| Compound | Symmetry | System | experiment | Functional | Remark | Result |
|---|---|---|---|---|---|---|
| Cd2STe2Zn | P3m1, trigonal | (11-20) facet, 4.3 Å film | - | HSE06@PBE | - | computed E_g 2.92 eV |
| CoMnNi2 | Pmmm, orthorhombic | - | - | MEAM (force field) | not the ground state | average volume per atom 11.3 A^3/atom |
| Cd2Mg3S8Zn3 | Cmm2, orthorhombic | - | - | DFT-PBE | doubtful: it includes the strain energy of another functional's geometry | formation energy per atom -1.00 eV per atom |
| NNbTa | P31m, trigonal | Cl at the N position (site 2 of 2), 1 in 9 | - | DFT-PBEsol | - | substitutional energy 5.76 eV |
| CSn | P63mc, hexagonal | neutral interstitial H, 32-atom cell | - | DFT (LDA) | - | computed widest band gap in the vicinity of the Fermi level 1.084 eV; computed occupied-unoccupied gap 0.046 eV |
| C16 RhZr2 | - | (101) facet, 4.2 Å film | - | DFT-PBEsol | - | near-Fermi-level density of states (DOS, window half-width ≈ 0.2 eV) 1.242 states/eV per atom |
| AlAs | - | (110) thin film, about 10 Å thick, with P for the outermost As | - | BLYP+D3(BJ) | - | computed lowest direct bandgap 1.400 eV |
| Se2W | - | isolated sheet | - | DFT-PBEsol | - | electron affinity 3.43 eV |
| Cr | Im-3m | (110) surface, 10.0 Å film | - | optB88-vdW | doubtful | near-Fermi-level density of states (DOS, window half-width ≈ 0.2 eV) 0.976 states/eV per atom |
| AuCa3 | Pnma, orthorhombic | (010) facet, 4.9 Å film | - | DFT-r2SCAN | - | WF 2.53 eV |
| vacancy-ordered double perovskite Cl6Rb2Sn | Fm-3m, cubic | Bi at the Sn position, 1 in 4 | - | PBE+D3(BJ) | - | total spin moment m_s of the cell 0.976 Bohr magnetons; maximum local spin moment 0.143 Bohr magnetons |
| CaFeO7P2 | P-1, triclinic | neutral native O interstitial, 44-atom cell, from the pure elements | - | DFT-PBEsol | - | E_f -0.34 eV |
| ordered LaSe0.75S0.25 | Pm-3m, cubic | Cl at the S position, 1 in 4 | - | DFT-r2SCAN | - | substitutional energy 1.03 eV |
| ordered Hf0.5Zr0.5S2 | C2/m, monoclinic | isolated sheet, 4 layers | - | PBE+D3(BJ) | - | cleavage energy E_cl 0.43 J m-2 |
| ScHfSi | P63/mmc | (11-20) surface, 4.7 Å film | - | RPBE | - | near-Fermi-level density of states (DOS, window half-width ≈ 0.2 eV) 1.211 states/eV per atom |
| zinc-blende InP | F-43m | - | shear modulus 33 GPa, Young's modulus 93.8 GPa (zincblende, isotropic polycrystal average), C11 102.2 GPa (single crystal, 298 K), C12 57.6 GPa (single crystal, 298 K), C44 46 GPa (cubic ZnS structure), Poisson's ratio 0.369 (zincblende, 300 K, stress and strain within {111} plane; derived from measured elastic constants, ultrasonic wave velocity) | PET-OMat-S (machine-learned potential) | - | G_VRH 30.69 GPa; Hill Young's modulus E_H 78.30 GPa; C11 84.84 GPa; C12 44.77 GPa; C44 40.86 GPa; Poisson's ratio (Voigt–Reuss–Hill average) 0.276 |